DFT results

RuO2(110)-supported Ti_2 cluster (bare support), lowest form found, including any reaction with the surface
functional: RPBE
remark: the same calculation in r2SCAN+rVV10 missed its lab check; it reacts with the surface, and a lower structure may well be missing; the slab's magnetism may be an artefact
energy released per atom when isolated adatoms aggregate into the cluster (positive if exothermic): 0.30 eV

metallic silver (space group Fm-3m), vacancy-mediated Bi diffusion, on Ag's site, paired with a vacancy of Ag
functional: RPBE on r2SCAN geometries
remark: the same calculation in r2SCAN missed its lab check on differences between solutes
intrinsic diffusion activation energy (equilibrium vacancies): 0.98 eV
activation energy of diffusion at a fixed vacancy concentration: 0.35 eV

Mg on Hf's site near the interface of amorphous HfO2 on amorphous InGaZn4O7, 0.7 Å into the amorphous HfO2 from interface 1, at a site bonded to 5 O
functional: HSE06 hybrid DFT
remark: one site in one model; involves a charge at which the stack's own anions bond to each other; not converged with the cell's size; this method missed its lab check; includes rebonding
ΔQ = (Σ mi ΔR_i²)^½ between charge states +2 and 0: 17.8 amu^½ Å

tetragonal (P42/nmc) HfO2 with Y on 12.5% of the cation sites and Mo on 6.25% of the cation sites, stress-free, one quasi-random Hf26Y4Mo2O64 cell
functional: HSE06 hybrid DFT
remark: not checked against measurements; the tetragonal cell is distorted, and is tetragonal only on average
average ion-clamped dielectric constant ε∞: 4.47

α-cristobalite SiO2(101) surface with 4.9 single silanols/nm², etch step (*CH2)Si(CH3)3 + HF(g) → *CH3 + SiF(CH3)3(g) (HF breaking the last Si-C back bond), 1.63 nm² cell
functional: r2SCAN+rVV10
remark: this method missed its lab check on barriers
ΔE‡ relative to the adsorbed reactants: 1.36 eV
transition-state energy relative to the separated reactants: 0.69 eV
ΔE‡_rev (adsorbed products → TS): 2.60 eV

H-passivated Si(110) (initially one H per top-layer Si) with HF added at a coverage of 2.4 nm⁻², recoil ejection of SiF3 from the surface, kick along the outward normal to the group SiF3 as a whole, which has 1 Si-Si bond to the surface and whose Si lies 0.95 Å below the highest atom, 1.25 nm² cell at 0 K
functional: r2SCAN+rVV10 on r2SCAN geometries
remark: the same calculation in r2SCAN missed its lab check on differences between elements' cohesive energies
neutral SiF3 removal energy at frozen geometry: 3.28 eV

polar-face SiO2/4H-SiC structure with one C atom near the interface replaced by B, 1.3 Å into the 4H-SiC from interface 1, the Si face, (0001), of 4H-SiC against SiO2, at a site bonded to 4 Si
functional: TASK
remark: one site in one model; shallow levels aren't counted
stable charge state in the p-type limit (EF at the top of the 4H-SiC valence band): 0.00 e
equilibrium charge state at EF = EC in 4H-SiC: -1 e

amorphous-phase HfOF2, reaction Hf* + 4 F* + SiH4(g) → Hf vacancy + HfHF3(g) + SiH3F(g) at a top Hf atom (originally bonded to 6 F), 1.39 nm² cell
functional: ωB97M-V//r2SCAN+rVV10
remark: r2SCAN+rVV10 missed its lab check on which materials etch; one site of one small amorphous model
overall reaction energy, normalised to the number of atoms removed: 3.96 eV

La-doped 180° (010) domain wall (La on the Hf site) in the polar orthorhombic Pca2_1 phase of HfO2, with the tetragonal pattern reversed and the polar layers in register, which is locally Pbca, at +1% biaxial strain across the polar axis, charge -1, defect at (0, 0, 0) of the non-polar parent's cell, one defect per 53 Å² of wall
functional: HSE06 on r2SCAN+rVV10 geometries
remark: not checked against measurements; uncorrected for its images' field, which can attract the wall
binding energy of the defect to the domain wall, positive for attraction: 0.090 eV
abs(ΔE) between the two domains: 0.000 eV

V_Si near the interface of SiO2 on strain-relaxed Si0.5Ge0.5(001), 4.9 Å into the Si0.5Ge0.5 from interface 2, at a site bonded to 2 Ge + 2 Si
functional: HISS
remark: one site in one model; a metastable level in HSE06; a nearby site is lower; a lower state of another sort isn't counted; the same calculation in HSE06 missed its lab check
trap energy ET − EV for the 0/-1 transition, with respect to the Si0.5Ge0.5 valence band: 0.72 eV

F-43m GaP with [Be_Ga] = 1.5×10²¹ cm⁻³ (6.25% of Ga sites), periodic array of neutral dopants, at the undoped r2SCAN lattice, no spin-orbit coupling
functional: LAK on r2SCAN geometries
remark: not checked against measurements
calculated host bandgap before doping: 2.241 eV

rhodium aluminide (space group Pm-3m), vacancy-mediated Mo diffusion, on Al's site, paired with a vacancy of Al
functional: r2SCAN meta-GGA
net atomic charge of Mo from Bader analysis, lowest-energy state: 0.74 e
magnetic moment of Mo in the lowest-energy state: 1.44 Bohr magnetons
ground-state relaxation volume: -0.6 Å^3
shortest Mo–Rh interatomic distance in the most stable configuration: 2.60 Å
shortest Mo–Al interatomic distance in the most stable configuration: 2.95 Å

an N dangling bond (backed by two Si and one Ga) with added F near the interface of Si3N4 on the polar faces of GaN, 1.4 Å into the amorphous Si3N4 from interface 1, the Ga face, (0001), of GaN against Si3N4
functional: r2SCAN meta-GGA
remark: one site in one model; the site was built around H, so may be tight; a lower structure may be missing; not checked against measurements
energy gain on capture of a neutral F atom from vacuum (Fermi level at the centre of the GaN gap, positive if exothermic): 1.28 eV
Eb vs. free F atom (EF = Ec of GaN, > 0 if bound): 0.09 eV

reaction WOF4(g) + 2 NH3(g) → W(s) + N2(g) + H2O(g) + 4 HF(g)
functional: optB88-vdW//rev-vdW-DF2
remark: this method missed its lab check, putting depositions too far uphill
reaction energy (electronic): 4.06 eV
ΔG at 200 °C with each gas at 1 bar: 1.94 eV
ΔG at 300 °C with each gas at 1 bar: 1.53 eV
ΔG at 400 °C with each gas at 1 bar: 1.13 eV

a-InGaO (In:Ga = 3:1), O atom (bonded to 4 In; 3.89 Å from the defect) at interstitial H (charge -1; as a hydroxyl; nearest metals Ga at 2.3 Å, In at 2.7 Å, In at 2.8 Å, In at 2.9 Å and In at 3.1 Å)
functional: HSE06 on r2SCAN geometries
remark: such values missed their lab check; a learned potential made the glass; metals trap two of the electrons, and in HSE06 such forms are almost never as stable as charge +1; includes a lasting rearrangement of the glass
nuclear quadrupole coupling constant C_Q of ¹⁷O: 1.86 MHz

cubic Y2O3 (space group Ia-3), N on O's site next to N on O's site, charge -1, spin 1/2, about C2 symmetry, nucleus: Y with 1 N at 2.29 Å and 5 O at 2.29 to 2.34 Å, 2.29 Å from the atom with the most spin, mean of 2 alike
functional: DD-PBE0 on HSE06 geometries
remark: this charge is never the stable one
Voronoi spin population of the atom: -0.004 electrons

anatase titanium(IV) oxide (space group I41/amd), Cr-on-Ti substitution, charge +1, spin 1/2, about Cs symmetry, nucleus: O with 1 Cr at 1.90 Å and 2 Ti at 1.96 to 1.98 Å, 1.9 Å from the atom with the most spin, mean of 2 alike
functional: DD-PBE0 on HSE06 geometries
Fermi contact hyperfine coupling a_iso of ¹⁷O: 2.46 MHz
¹⁷O anisotropic hfi parameter (A∥ − a)/2: -5.54 MHz
oxygen-17 quadrupole coupling constant (QCC): -3.36 MHz
Voronoi spin population of the atom: 0.018 electrons

Si0.5Ge0.5(100)-(2×1), with one Cl on each dimer atom, etch step (*Ge)2SiCl2 → the surface without it + SiCl2(g) (SiCl2 leaving; once the site has reacted with 1 Cl2), at the Si that starts bonded to Cl at 2.03, Cl at 2.09, Ge at 2.37 and Ge at 2.43 Å, whose 2.37 Å bond breaks, whose 2.43 Å bond breaks, 1.22 nm² cell
functional: r2SCAN+rVV10
remark: includes the strain of a crowded layer; its k-points omit Γ, so the gap may be too wide; one random arrangement of the alloy
E_HOMO − E_vac of the slab before reaction: -6.28 eV
lowest unoccupied orbital energy of the initial slab on the absolute vacuum scale: -4.81 eV
highest occupied energy level of the slab relative to vacuum after the reaction step and removal of any gaseous product: -6.44 eV
lowest unoccupied orbital energy ε_LUMO of the slab relative to E_vac (post-step, any volatile product removed): -5.69 eV

amorphous In-Ga-Zn-O (In:Ga:Zn = 1:1:4), O atom (bonded to 2 In and 2 Zn; 3.31 Å from the defect) at an O vacancy holding two H (charge +2; as one H on metal and a hydroxyl; the missing O was bonded to 2 In and 2 Zn; nearest metals In at 1.9 Å, Zn at 2.1 Å, Zn at 2.2 Å, Ga at 3.1 Å and In at 3.2 Å)
functional: r2SCAN meta-GGA
remark: such values missed their lab check; a learned potential made the glass
nuclear quadrupole coupling constant C_Q of ¹⁷O: -2.16 MHz
electric field gradient asymmetry parameter: 0.30

diffusion of the interstitial H along the Σ5 (210)[001] symmetric tilt grain boundary in rock-salt TiN
functional: r2SCAN meta-GGA
remark: not checked against measurements
segregation energy relative to the same defect in bulk TiN (negative = favourable): -2.79 eV

protonolysis reaction Hf(OH)I3(g) + H2O(g) → Hf(OH)2I2(g) + HI(g)
functional: ωB97X-D3(BJ)
entropy of the singlet transition state relative to the separated reactants at 298 K and 1 bar: -135.3 J/(mol K)
ZPE(TS) − ΣZPE(isolated reactants) for the singlet path: -9.2 kJ/mol

LaF3 surface with (0001) orientation, reaction La(CF3COO)* + F* + CF3COOH(g) → La(CF3COO)2* + HF(g) at a top La atom (originally bonded to 9 F), 1.33 nm² cell
functional: RPBE//r2SCAN+rVV10
remark: not checked against measurements
reaction energy for uptake of the ligand: 0.40 eV

a-GaZnO (Ga:Zn = 1:2), O atom (bonded to 1 Ga and 3 Zn; 3.94 Å from the defect) at interstitial H (charge +1; as a hydroxyl; nearest metals Zn at 2.2 Å, Ga at 2.5 Å, Zn at 2.5 Å, Zn at 2.9 Å and Ga at 3.0 Å)
functional: r2SCAN meta-GGA
remark: such values missed their lab check; a learned potential made the glass; the sign means little, as η is near 1
nuclear quadrupole coupling constant C_Q of ¹⁷O: -2.46 MHz
electric field gradient asymmetry parameter: 0.95

silicon at a Σ = 19 (331)[1-10] symmetrical tilt boundary in an fcc aluminum bicrystal, one solute atom per 0.87 nm²
functional: DFT (PBEsol)
remark: only its sign in r2SCAN was checked against measurements
effect of solute on work of separation, per solute atom, Rice-Wang (positive = cohesion-enhancing, negative = embrittling), ground-state solute site on either fracture surface: -0.09 eV